Calculated properties

Q: What does r²SCAN give for AgMg₂GaTe₄ (No. 121)?
A: The calculated smallest direct band-gap energy E_g,dir is 1.73 eV.